[r2SCAN meta-GGA] Li2MgPd2Ge (P3m1): magnetic moment = 0.0 μ_B/atom
[r2SCAN meta-GGA] NbFeSi (Pnma, #62), nonmagnetic calculation: V/N = 13 Å^3/atom
[GGA-PBE] Sc3Mg4Ni2 (I4/mmm, #139): magnetic moment = 0.0 μ_B/atom
[r2SCAN meta-GGA] cotunnite-type PbBr2 (Pnma): magnetic moment = 0.0 μ_B/atom
[r2SCAN meta-GGA] ZrSCl (I-4m2): magnetic moment = 0.0 μ_B/atom
[r2SCAN meta-GGA] BaMn2N2 (I4/mmm, #139): calculated Eg^dir = 0.39 eV
[r²SCAN+rVV10] Rb2ThBr6 (Fm-3m): density = 4.43 g/cm³, energy above the convex hull of competing phases = 13 meV/atom, energy of cohesion = 3.89 eV per atom
[r2SCAN meta-GGA] WReCo2B2 (Pmc21): V/N = 10 Å^3/atom
[r2SCAN meta-GGA] Cs3Co2S5 (C2/m, #12): density = 3.57 g/cm³, energy above the convex hull of competing phases = 36 meV/atom, energy of cohesion = 3.51 eV per atom
[r2SCAN meta-GGA] LuCu5 (F-43m, #216): magnetic moment = 0.0 μ_B/atom
[HSEsol] Li5Te2Br (P3m1): calculated Eg^dir = 3.46 eV, density = 3.30 g/cm³, energy above the convex hull of competing phases = 32 meV/atom
[r²SCAN+rVV10] NaOsO3 (Pnma, #62): magnetic moment = 0.0 μ_B/atom